Relaxed structures from a DFT study of interstitial O near the interface of amorphous HfO2 on amorphous InGaZn4O7

They can include metastable forms and reference structures, such as a clean host or a free molecule. Learned potentials proposed many of the starting structures, and made any amorphous part.

A periodic cell (Ga11Hf40In11O158Zn44), relaxed in r2SCAN:
264
Lattice="11 0 0 0 11 0 0 0 26.5684" pbc="T T T"
O 10.745 3.121 0.057
O 4.398 8.63 0.12
O 3.028 6.527 0.636
O 0.003 7.182 0.593
In 1.619 2.525 0.88
O 6.801 8.975 0.898
O 9.737 9.512 0.859
Zn 7.369 7.11 1.125
Zn 0.229 10.754 1.083
O 6.217 5.538 1.331
Zn 5.932 1.799 1.421
O 1.465 4.563 1.433
Zn 2.925 8.394 1.472
In 8.016 10.539 1.547
O 5.21 10.978 1.539
O 1.891 9.945 1.638
Zn 4.483 6.041 1.979
O 10.967 1.481 2.1
Zn 3.378 0.05 2.199
Zn 10.189 7.979 2.202
O 7.883 1.473 2.252
O 2.726 1.873 2.5
Zn 5.606 9.152 2.524
O 5.482 3.227 2.616
Ga 9.403 2.361 2.731
O 8.978 4.128 2.699
Zn 7.008 4.348 2.695
O 8.457 7.27 2.788
O 4.302 7.816 2.885
Zn 1.513 5.19 3.219
O 3.507 5.437 3.613
O 7.107 9.988 3.574
Zn 1.06 1.828 3.743
O 0.16 6.515 3.662
In 3.806 3.247 3.762
O 10.302 9.184 3.923
O 4.052 10.582 4.044
In 9.091 5.726 4.127
Zn 5.844 0.255 4.393
O 1.765 3.545 4.426
O 9.993 1.894 4.519
Zn 8.251 8.717 4.473
O 7.139 4.892 4.627
Ga 3.672 7.056 4.615
O 2.243 8.356 4.587
Zn 10.171 10.963 4.705
Ga 0.453 7.965 4.772
O 1.321 0.3 5.109
O 5.074 2.071 5.052
Ga 2.785 10.034 5.185
Zn 6.424 3.369 5.475
O 8.318 7.215 5.675
O 5.101 7.392 5.72
Zn 1.088 4.698 5.915
O 10.091 4.975 5.872
Zn 9.602 3.079 6.09
Zn 6.573 6.148 6.1
O 8.935 10.402 6.103
O 2.425 6.098 6.266
O 6.056 10.854 6.39
O 0.135 7.945 6.578
Ga 1.217 1.355 6.656
O 7.811 2.431 6.743
Zn 4.714 1.304 6.779
Zn 5.408 8.997 6.751
Ga 7.736 0.513 6.946
O 0.507 3.007 6.922
O 5.387 4.507 6.875
O 3.341 9.496 6.899
In 9.504 6.585 7.331
O 2.89 1.137 7.412
Zn 10.238 9.574 7.367
Zn 3.749 5.302 7.482
Zn 2.03 7.67 7.552
O 0.126 0.313 7.717
O 7.659 5.539 7.968
In 6.622 3.657 8.414
O 6.383 8.354 8.355
O 5.269 2.024 8.511
Ga 2.7 10.467 8.475
Zn 0.675 3.891 8.718
O 10.717 5.573 8.733
O 7.74 0.279 8.758
O 3.529 6.907 8.844
O 9.438 8.403 8.752
O 1.492 9.098 8.838
O 2.64 4.154 8.881
Zn 3.35 2.366 9.209
Ga 0.265 0.934 9.455
Zn 4.665 8.369 9.456
Zn 5.778 0.556 9.639
In 6.758 6.469 9.602
O 4.229 10.262 9.602
O 2.07 0.784 9.839
O 10.702 2.609 9.814
In 7.741 9.353 9.803
O 5.375 4.899 10.027
In 10.979 8.954 10.316
Zn 8.3 1.356 10.439
O 7.394 3.121 10.405
In 3.317 5.517 10.446
O 10.132 10.892 10.406
Ga 10.305 5.92 10.465
O 8.453 6.127 10.872
O 6.074 8 10.862
O 4.1 2.103 11.041
O 0.565 7.113 11.065
O 6.933 10.988 11.106
Zn 5.597 3.36 11.36
O 8.967 8.872 11.503
In 3.345 10.988 11.532
Zn 8.431 4.274 11.633
O 10.428 4.554 11.721
Zn 10.774 2.63 11.776
O 1.6 9.79 11.916
O 2.297 4.596 12.061
O 3.729 6.894 12.093
Zn 2.079 7.95 12.17
O 9.095 1.599 12.313
Zn 9.43 10.627 12.27
Zn 2.749 2.669 12.383
Zn 8.315 7.391 12.538
Ga 5.181 7.954 12.579
O 4.733 9.747 12.584
O 1.029 1.806 12.955
Zn 6.401 10.783 12.956
Zn 0.574 5.443 13.068
O 5.144 4.013 13.16
O 6.569 7.036 13.413
O 3.714 0.938 13.459
O 8.173 4.098 13.55
Zn 3.481 5.115 13.606
Zn 1.056 10.852 13.683
O 6.541 1.618 13.792
O 1.395 7.11 13.768
Ga 8.274 2.268 13.884
O 9.557 6.651 13.864
O 10.219 9.962 13.904
Zn 6.475 5.096 13.96
Zn 10.745 8.104 14.341
O 7.188 9.598 14.3
O 2.942 3.205 14.379
O 10.927 4.246 14.611
Zn 4.087 10.262 14.596
Hf 4.8 2.242 14.674
O 4.536 8.207 14.709
O 2.193 9.714 14.863
Hf 1.127 2.668 14.971
O 9.324 1.523 15.202
Hf 9.263 5.23 15.304
O 3.105 5.751 15.427
Hf 2.593 7.711 15.4
Hf 8.771 10.309 15.412
Hf 6.532 7.85 15.529
O 0.982 0.833 15.599
O 7.252 5.887 15.596
O 4.761 0.69 16.018
O 5.081 3.767 16.039
O 8.485 8.332 16.124
O 8.163 3.737 16.208
O 0.657 7.928 16.151
O 7.54 0.452 16.566
O 10.264 9.974 16.69
O 1.821 3.288 16.791
Hf 1.322 10.246 16.865
O 5.38 6.579 17.003
O 5.886 9.107 17.02
Hf 3.356 4.633 17.114
O 9.783 5.993 17.07
Hf 8.712 2.074 17.244
O 2.926 8.773 17.156
Hf 6.585 4.722 17.361
Hf 10.141 7.973 17.501
Hf 5.833 0.077 17.665
O 10.232 3.497 18.049
O 1.93 0.674 18.09
Hf 4.475 7.932 18.173
O 10.134 1.016 18.318
O 2.947 6.236 18.319
O 7.24 2.896 18.352
Hf 0.888 2.281 18.501
O 4.863 4.295 18.483
O 7.676 5.839 18.726
O 0.45 9.27 18.662
O 8.772 8.664 18.929
O 7.469 0.322 19.035
O 4.709 9.891 18.971
O 5.068 1.502 19.194
O 2.279 3.809 19.173
Hf 9.563 5.109 19.153
O 0.161 6.68 19.198
Hf 9.305 10.616 19.591
O 5.589 7.403 19.832
Hf 4.148 3.243 20.057
Hf 1.787 5.663 20.057
Hf 7.629 7.661 20.26
Hf 7.192 2.02 20.358
O 8.655 3.633 20.4
O 0.602 1.997 20.512
Hf 1.101 8.861 20.462
Hf 4.35 0.009 20.553
O 2.388 10.376 20.608
O 2.686 7.534 20.651
O 10.921 4.659 20.754
O 8.965 1.132 20.895
O 8.94 6.387 20.924
O 5.853 3.473 21.064
O 10.829 10.361 21.055
O 3.318 1.714 21.168
O 3.44 4.894 21.239
O 8.292 9.514 21.282
O 6.139 0.528 21.446
Hf 10.018 2.76 21.575
Hf 4.639 7.385 21.677
O 4.709 9.441 21.848
Hf 1.579 0.79 21.889
O 6.691 7.936 22.145
O 10.919 7.947 22.055
O 1.347 5.886 22.354
Hf 10.161 5.899 22.456
O 7.701 2.538 22.631
O 5.619 5.896 22.67
Hf 6.587 9.982 22.662
O 1.542 3.045 22.925
Hf 9.871 9.883 22.865
O 10.824 1.047 23.035
Hf 6.396 4.082 22.953
O 1.572 9.664 22.964
Hf 2.756 4.501 23.148
O 10.222 3.966 23.222
O 8.177 5.489 23.397
O 3.54 7.444 23.375
Hf 1.497 7.663 23.476
O 4.507 3.435 23.597
O 8.228 10.871 23.554
O 2.522 0.863 23.732
O 8.805 8.263 23.797
Hf 7.088 7.084 24.115
O 5.64 0.59 24.247
O 10.928 6.684 24.52
O 6.008 8.883 24.489
Hf 7.591 1.494 24.578
Hf 0.345 2.381 24.613
O 10.768 9.634 24.722
Zn 8.932 4.173 24.787
O 2.467 5.69 24.815
Hf 4.012 1.858 24.878
O 9.366 2.144 24.942
O 7.024 3.565 24.939
Hf 1.851 10.383 24.957
O 5.599 6.115 25.282
O 2.082 8.37 25.326
Hf 3.945 7.204 25.414
O 2.3 2.935 25.49
Hf 9.842 8.09 25.659
O 10.779 4.318 25.788
O 3.62 0.031 25.856
O 8.19 6.97 25.915
O 0.818 0.776 26
Hf 5.539 10.196 26.072
O 7.245 0.417 26.301
Zn 5.847 4.399 26.306
O 5.004 2.625 26.436
Hf 1.208 5.786 26.458

A periodic cell (Ga11Hf40In11O158Zn44, charge +1, net moment 1 μB), relaxed in r2SCAN:
264
Lattice="11 0 0 0 11 0 0 0 26.5684" pbc="T T T"
O 4.287 8.635 0.064
O 7.327 1.637 0.199
O 10.973 7.081 0.527
O 2.929 6.447 0.607
In 1.639 2.479 0.834
O 9.73 9.424 0.899
O 6.675 8.928 0.969
Zn 7.316 7.046 1.101
Zn 0.107 10.806 1.054
O 6.147 5.489 1.345
Zn 5.394 1.895 1.366
O 1.306 4.436 1.429
Zn 2.746 8.308 1.421
O 5.244 0.013 1.49
O 1.831 9.955 1.462
Zn 4.395 6.005 1.936
In 8.031 10.171 1.916
O 0.073 1.589 2.043
Zn 3.326 10.972 2.141
Zn 10.19 7.825 2.186
O 2.856 1.863 2.426
O 8.947 4.005 2.686
Zn 7.005 4.34 2.675
O 8.444 7.14 2.699
Zn 5.431 9.058 2.678
O 5.599 3.079 2.778
O 4.104 7.746 2.827
Ga 9.542 2.324 2.888
O 8.534 0.803 3.018
Zn 1.481 5.127 3.188
O 3.487 5.371 3.583
O 0.15 6.513 3.625
Zn 1.177 1.756 3.737
O 6.913 9.753 3.738
In 3.829 3.236 3.819
O 10.179 9.167 3.921
O 4.079 10.447 3.931
In 9.067 5.694 4.123
Zn 5.795 0.239 4.443
O 1.799 3.513 4.418
Zn 9.8 0.053 4.495
O 10.257 1.97 4.645
O 7.134 4.845 4.611
Ga 3.572 6.981 4.639
O 2.188 8.348 4.586
Ga 0.389 7.997 4.743
Zn 8.219 8.783 4.787
O 1.474 0.313 5.08
O 5.035 2.021 5.112
Ga 2.816 10.002 5.158
Zn 6.435 3.312 5.47
O 5.078 7.376 5.635
O 8.284 7.138 5.702
Zn 1.104 4.672 5.898
O 10.108 4.976 5.855
Zn 6.526 6.107 6.068
O 8.863 10.358 6.084
Zn 9.646 3.085 6.173
O 2.453 6.091 6.215
O 6.023 10.83 6.42
Ga 1.196 1.352 6.597
O 0.111 7.928 6.555
O 7.827 2.406 6.723
Zn 5.383 8.945 6.734
Zn 4.683 1.268 6.838
O 5.381 4.499 6.852
O 3.361 9.488 6.882
Ga 7.7 0.502 6.962
O 0.566 3.031 6.958
In 9.504 6.563 7.342
Zn 10.271 9.584 7.343
O 2.855 1.136 7.439
Zn 3.747 5.295 7.491
Zn 2.018 7.682 7.52
O 0.057 0.36 7.662
O 7.669 5.5 7.982
O 6.378 8.328 8.328
In 6.607 3.658 8.417
O 5.265 2.027 8.531
Ga 2.693 10.474 8.466
Zn 0.695 3.897 8.742
O 10.735 5.579 8.735
O 9.429 8.412 8.724
O 7.727 0.278 8.764
O 3.504 6.92 8.818
O 1.444 9.133 8.772
O 2.657 4.168 8.887
Zn 3.321 2.36 9.212
Ga 0.245 0.944 9.413
Zn 4.664 8.37 9.434
In 6.769 6.467 9.592
O 4.213 10.259 9.598
Zn 5.759 0.562 9.673
O 2.041 0.781 9.843
O 10.693 2.616 9.81
In 7.739 9.353 9.788
O 5.37 4.911 10.015
In 10.97 8.963 10.296
Zn 8.298 1.36 10.431
O 7.386 3.123 10.408
In 3.317 5.536 10.441
O 10.12 10.899 10.376
Ga 10.315 5.927 10.466
O 6.08 8.011 10.838
O 8.461 6.133 10.867
O 4.091 2.097 11.038
O 0.578 7.128 11.042
O 6.935 10.986 11.109
Zn 5.589 3.366 11.35
O 8.97 8.876 11.487
In 3.325 10.993 11.531
Zn 8.44 4.276 11.617
O 10.44 4.559 11.719
Zn 10.785 2.63 11.766
O 1.585 9.796 11.909
O 2.305 4.607 12.062
O 3.731 6.91 12.078
Zn 2.079 7.961 12.157
Zn 9.432 10.632 12.247
O 9.102 1.605 12.296
Zn 2.755 2.68 12.383
Zn 8.315 7.398 12.523
Ga 5.188 7.968 12.548
O 4.724 9.754 12.573
O 1.034 1.818 12.963
Zn 6.391 10.789 12.952
Zn 0.592 5.445 13.061
O 5.149 4.02 13.151
O 6.563 7.052 13.4
O 3.72 0.944 13.465
O 8.182 4.11 13.54
Zn 3.494 5.124 13.604
Zn 1.045 10.87 13.681
O 6.543 1.624 13.785
O 1.398 7.122 13.757
Ga 8.273 2.277 13.855
Zn 6.482 5.109 13.938
O 9.557 6.67 13.851
O 10.214 9.977 13.89
Zn 10.75 8.121 14.318
O 7.17 9.608 14.304
O 2.958 3.218 14.376
O 10.938 4.263 14.614
Zn 4.087 10.272 14.596
Hf 4.808 2.245 14.674
O 4.531 8.229 14.717
O 2.183 9.741 14.865
Hf 1.143 2.691 14.969
O 9.307 1.527 15.181
Hf 9.267 5.25 15.282
O 3.11 5.767 15.424
Hf 2.591 7.725 15.387
Hf 8.763 10.316 15.4
Hf 6.524 7.86 15.517
O 0.968 0.868 15.621
O 7.249 5.901 15.581
O 4.775 0.702 16.026
O 5.097 3.783 16.032
O 0.656 7.936 16.136
O 8.48 8.338 16.113
O 8.172 3.761 16.2
O 7.561 0.445 16.595
O 10.262 9.982 16.669
O 1.851 3.306 16.793
Hf 1.319 10.258 16.854
O 5.376 6.573 17.004
O 5.886 9.105 17.028
Hf 3.379 4.653 17.108
O 9.778 6.001 17.062
Hf 8.741 2.089 17.2
O 2.919 8.778 17.154
Hf 6.59 4.726 17.337
Hf 10.134 7.984 17.473
Hf 5.841 0.069 17.672
O 10.25 3.5 18.028
O 1.944 0.666 18.1
Hf 4.471 7.94 18.167
O 10.132 1.022 18.309
O 7.247 2.864 18.317
O 2.96 6.244 18.327
Hf 0.91 2.284 18.48
O 4.884 4.289 18.482
O 0.431 9.291 18.646
O 7.678 5.857 18.724
O 8.776 8.66 18.916
O 4.705 9.895 18.992
O 7.44 0.262 19.073
Hf 9.58 5.112 19.128
O 5.106 1.503 19.233
O 2.297 3.807 19.188
O 0.178 6.686 19.183
Hf 9.316 10.615 19.574
O 5.579 7.387 19.825
Hf 1.795 5.675 20.043
Hf 4.166 3.251 20.057
Hf 7.635 7.614 20.203
Hf 7.191 2.008 20.304
O 8.637 3.634 20.37
Hf 1.097 8.877 20.431
O 0.619 1.997 20.486
Hf 4.38 0.007 20.59
O 10.925 4.649 20.723
O 2.684 7.557 20.667
O 2.418 10.364 20.674
O 8.954 1.142 20.87
O 8.956 6.373 20.902
O 10.844 10.39 21.038
O 5.886 3.463 21.076
O 3.337 1.717 21.172
O 3.492 4.934 21.22
O 8.337 9.509 21.282
O 6.153 0.56 21.537
Hf 10.025 2.766 21.522
Hf 4.652 7.393 21.671
Hf 1.582 0.817 21.884
O 4.777 9.432 21.866
O 10.929 7.959 22.008
O 6.731 7.89 22.108
O 1.356 5.883 22.315
Hf 10.166 5.898 22.438
Hf 6.727 9.931 22.598
O 7.79 2.576 22.69
O 5.611 5.913 22.731
O 1.585 3.06 22.864
Hf 6.428 4.126 22.935
Hf 9.94 9.911 22.887
O 10.803 1.122 23.006
O 1.415 9.731 23.019
Hf 2.791 4.523 23.104
O 10.215 3.944 23.192
O 8.216 5.534 23.408
O 3.536 7.449 23.371
Hf 1.496 7.68 23.426
O 4.535 3.434 23.584
O 8.263 10.918 23.553
O 2.541 0.86 23.743
O 8.815 8.32 23.792
Hf 7.095 7.122 24.119
O 10.913 6.739 24.434
Hf 7.707 1.621 24.493
Hf 0.357 2.512 24.538
O 6.128 8.999 24.477
O 5.767 0.765 24.659
O 2.411 5.679 24.769
O 10.701 9.753 24.831
Hf 4.01 1.877 24.872
O 7.049 3.674 24.921
Zn 9.014 4.269 24.892
Hf 1.786 10.429 25.009
O 9.436 2.153 25.176
O 5.585 6.234 25.313
O 2.042 8.412 25.274
Hf 3.83 7.146 25.42
O 2.248 2.981 25.45
O 10.832 4.193 25.703
Hf 9.854 8.102 25.651
O 3.589 0.067 25.889
O 8.182 7.003 25.914
O 0.787 0.919 26.032
Hf 5.472 10.122 26.142
Zn 5.838 4.486 26.237
Hf 1.067 5.602 26.371
O 4.729 2.897 26.468
O 7.628 0.335 26.565

A periodic cell (Ga11Hf40In11O158Zn44, charge +1, net moment 1 μB), relaxed in r2SCAN:
264
Lattice="11 0 0 0 11 0 0 0 26.5684" pbc="T T T"
O 4.41 8.637 0.104
O 10.441 3.28 0.162
O 0.017 7.177 0.589
O 3.011 6.503 0.666
In 1.48 2.455 0.889
O 6.789 8.972 0.907
O 9.712 9.482 0.869
Zn 7.366 7.109 1.118
Zn 0.165 10.74 1.098
O 6.211 5.541 1.323
Zn 5.891 1.812 1.45
O 1.346 4.497 1.419
O 1.922 9.979 1.402
Zn 2.934 8.393 1.48
O 5.197 10.988 1.503
In 8.003 10.518 1.593
Zn 4.484 6.016 2.006
O 10.883 1.479 2.113
Zn 3.359 0.063 2.16
Zn 10.165 7.938 2.205
O 7.815 1.456 2.299
O 2.658 1.857 2.499
Zn 5.58 9.14 2.526
O 5.425 3.26 2.604
O 8.939 4.114 2.73
Zn 6.971 4.36 2.708
Ga 9.323 2.344 2.805
O 8.432 7.258 2.79
O 4.275 7.804 2.88
Zn 1.468 5.171 3.2
O 3.455 5.428 3.599
O 7.072 9.97 3.583
O 0.13 6.511 3.652
Zn 1.01 1.829 3.758
In 3.755 3.233 3.755
O 10.286 9.183 3.912
O 4.018 10.574 4
In 9.056 5.725 4.144
Zn 5.809 0.251 4.389
O 1.721 3.545 4.42
Zn 8.232 8.728 4.505
O 9.966 1.878 4.555
O 7.101 4.895 4.633
Ga 3.623 7.035 4.63
O 2.213 8.363 4.553
Zn 10.165 10.945 4.735
Ga 0.429 7.959 4.768
O 5.041 2.067 5.038
O 1.299 0.296 5.106
Ga 2.768 10.033 5.17
Zn 6.387 3.369 5.479
O 8.295 7.211 5.683
O 5.071 7.389 5.708
Zn 1.066 4.706 5.913
O 10.07 4.976 5.879
Zn 9.581 3.084 6.123
Zn 6.543 6.151 6.109
O 8.902 10.372 6.1
O 2.416 6.108 6.242
O 6.029 10.852 6.38
O 0.12 7.941 6.574
Ga 1.199 1.359 6.654
O 7.785 2.426 6.737
Zn 5.388 8.99 6.743
Zn 4.697 1.31 6.776
Ga 7.713 0.506 6.936
O 0.496 3.014 6.923
O 5.362 4.506 6.877
O 3.32 9.494 6.883
In 9.485 6.586 7.339
O 2.872 1.134 7.402
Zn 10.23 9.571 7.375
Zn 3.727 5.307 7.483
Zn 2.012 7.678 7.548
O 0.087 0.328 7.702
O 7.641 5.535 7.969
O 6.368 8.35 8.346
In 6.601 3.659 8.415
O 5.249 2.025 8.508
Ga 2.688 10.47 8.466
O 7.722 0.278 8.748
Zn 0.661 3.895 8.72
O 10.707 5.579 8.738
O 3.501 6.913 8.838
O 9.425 8.396 8.751
O 1.464 9.114 8.822
O 2.625 4.159 8.878
Zn 3.334 2.37 9.208
Ga 0.25 0.937 9.444
Zn 4.654 8.366 9.443
Zn 5.766 0.551 9.626
In 6.752 6.465 9.607
O 4.215 10.26 9.592
O 2.055 0.788 9.829
O 10.691 2.612 9.815
In 7.73 9.352 9.795
O 5.356 4.904 10.024
In 10.969 8.952 10.316
Zn 8.286 1.366 10.422
O 7.384 3.131 10.405
In 3.3 5.521 10.442
O 10.118 10.887 10.386
Ga 10.299 5.925 10.472
O 8.445 6.129 10.88
O 6.064 8.004 10.854
O 4.087 2.105 11.039
O 0.564 7.117 11.07
O 6.924 10.991 11.094
Zn 5.587 3.364 11.354
O 8.953 8.871 11.499
In 3.337 10.994 11.522
Zn 8.428 4.277 11.639
O 10.427 4.562 11.731
Zn 10.783 2.639 11.773
O 1.595 9.801 11.92
O 2.296 4.599 12.07
O 3.721 6.891 12.096
Zn 2.08 7.962 12.172
Zn 9.419 10.636 12.241
O 9.096 1.611 12.289
Zn 2.755 2.676 12.395
Zn 8.306 7.392 12.544
Ga 5.178 7.954 12.562
O 4.715 9.742 12.583
Zn 6.386 10.78 12.936
O 1.029 1.832 12.976
Zn 0.583 5.451 13.068
O 5.153 4.012 13.159
O 6.55 7.028 13.416
O 3.717 0.946 13.455
O 8.19 4.112 13.567
Zn 3.503 5.136 13.59
Zn 1.052 10.875 13.684
O 6.55 1.613 13.778
O 1.391 7.127 13.773
Ga 8.278 2.278 13.854
O 9.548 6.673 13.884
O 10.214 9.984 13.874
Zn 6.487 5.087 13.975
Zn 10.748 8.132 14.315
O 7.162 9.587 14.282
O 2.965 3.218 14.402
O 10.945 4.28 14.641
Zn 4.082 10.265 14.594
Hf 4.815 2.234 14.667
O 4.518 8.217 14.727
O 2.185 9.735 14.882
Hf 1.148 2.701 14.985
O 9.313 1.531 15.181
Hf 9.287 5.264 15.336
O 3.121 5.765 15.413
Hf 2.578 7.721 15.411
Hf 8.742 10.333 15.362
Hf 6.506 7.844 15.518
O 0.981 0.868 15.611
O 7.266 5.897 15.612
O 4.768 0.689 16.016
O 5.128 3.771 16.026
O 8.466 8.352 16.111
O 8.205 3.768 16.24
O 0.64 7.95 16.151
O 7.535 0.461 16.546
O 10.243 10.01 16.62
O 1.848 3.311 16.82
Hf 1.306 10.275 16.858
O 5.372 6.551 17.015
O 5.872 9.09 17.012
Hf 3.403 4.628 17.077
O 9.813 6.027 17.131
Hf 8.736 2.066 17.212
O 2.89 8.762 17.192
Hf 6.599 4.71 17.366
Hf 10.083 8.04 17.445
Hf 5.843 0.056 17.656
O 1.944 0.68 18.096
O 10.26 3.509 18.064
Hf 4.46 7.913 18.183
O 10.146 1.026 18.303
O 7.241 2.848 18.325
O 2.961 6.194 18.299
Hf 0.909 2.288 18.52
O 4.879 4.245 18.492
O 0.317 9.383 18.647
O 7.683 5.818 18.758
O 8.746 8.653 18.919
O 7.49 0.264 19.013
O 4.726 9.863 18.968
O 5.084 1.47 19.212
Hf 9.573 5.097 19.176
O 2.3 3.76 19.254
O 0.294 6.826 19.342
Hf 9.362 10.594 19.564
O 5.616 7.381 19.819
Hf 4.172 3.197 20.068
Hf 1.859 5.655 20.058
Hf 7.648 7.625 20.248
Hf 7.206 1.964 20.294
O 8.645 3.617 20.37
Hf 1.061 8.738 20.36
O 0.61 1.96 20.531
O 2.764 7.55 20.586
O 2.393 10.276 20.58
Hf 4.356 10.945 20.561
O 10.937 4.649 20.751
O 8.978 1.105 20.857
O 9.002 6.39 20.921
O 5.885 3.381 21.102
O 10.876 10.311 21.065
O 3.325 1.635 21.203
O 3.576 4.989 21.186
O 8.332 9.491 21.294
O 6.167 0.499 21.439
Hf 9.996 2.736 21.57
Hf 4.674 7.341 21.653
Hf 1.58 0.681 21.841
O 4.739 9.407 21.871
O 6.717 7.907 22.131
O 10.954 7.975 22.084
O 1.408 5.943 22.31
Hf 10.245 5.889 22.438
Hf 6.64 9.962 22.641
O 7.88 2.551 22.692
O 5.677 5.849 22.678
O 1.714 3.238 22.94
Hf 6.474 4.037 22.948
Hf 9.88 9.841 22.852
O 10.822 1.115 22.961
Hf 2.935 4.665 23.123
O 1.676 9.715 23.051
O 10.33 3.935 23.242
O 8.235 5.477 23.376
O 3.566 7.333 23.366
Hf 1.536 7.709 23.483
O 4.575 3.452 23.625
O 8.27 10.873 23.556
O 2.282 1.01 23.838
O 8.829 8.248 23.787
Hf 7.107 7.064 24.1
O 5.719 0.692 24.284
Hf 0.55 2.382 24.445
O 10.971 6.679 24.512
O 6.073 8.904 24.474
Hf 7.694 1.474 24.628
Zn 8.964 4.176 24.727
O 10.779 9.635 24.728
Hf 4.019 1.901 24.889
O 2.488 5.671 24.854
O 7.091 3.532 24.965
O 9.546 2.147 25.083
Hf 1.844 10.391 25.066
O 5.615 6.117 25.275
O 2.109 8.352 25.334
Hf 3.947 7.183 25.447
O 2.271 2.959 25.585
Hf 9.855 8.075 25.656
O 3.674 0.027 25.753
O 10.666 4.351 25.851
O 8.198 6.968 25.907
O 0.797 0.826 26.063
Hf 5.583 10.195 26.061
O 7.321 0.39 26.311
Zn 5.881 4.398 26.297
O 4.997 2.644 26.436
Hf 1.213 5.77 26.462
